First-principles data

Crystal & System & Method & Result \\
\hline
3C-SiC & nearest-neighbor B_C–B_Si pair, 3C polytype, charge -1, C3v symmetry, atom: the defect's B nearest to Si, with 3 Si and 1 B as neighbours & r2SCAN & single-atom (Einstein) wavenumber (stiffest axis, with all other atoms held) 776 cm-1; single-atom (Einstein) wavenumber (middle axis, with all other atoms held) 774 cm-1; single-atom (Einstein) wavenumber (softest axis, with all other atoms held) 539 cm-1 \\
bixbyite In2O3 & nearest-neighbor Ga_In–N_O pair, charge 0, C1 symmetry, atom: the defect's N, with 1 Ga, 3 In and 1 O as neighbours & PBEsol at r²SCAN's lattice & single-atom (Einstein) wavenumber (stiffest axis, with all other atoms held) 549 cm-1 \\
2H-AlN & nearest-neighbor Si_Al–Y_Al pair, charge +1, C1 symmetry, atom: the defect's Si, with 4 N as neighbours & r2SCAN & single-atom (Einstein) wavenumber (stiffest axis, with all other atoms held) 588 cm-1; single-atom (Einstein) wavenumber (middle axis, with all other atoms held) 559 cm-1; single-atom (Einstein) wavenumber (softest axis, with all other atoms held) 529 cm-1 \\